First-principles data

HfO2(001) (monoclinic, hydroxylated, 7.6 bridging OH/nm²), band of the antisymmetric Hf-O stretch of OH bonded to two Hf (mixed with the symmetric Hf-O stretch of OH bonded to two Hf; 2 modes per cell) at the reacting site before the step O-H* + HfCl4 → O-HfCl3* + HCl, 1.1 nm² cell | GGA-PBEsol (remark: such values missed their lab check in r2SCAN+rVV10; less sure, as it couples to atoms that were held) | ω_harm (intensity-weighted mean) 507 cm⁻¹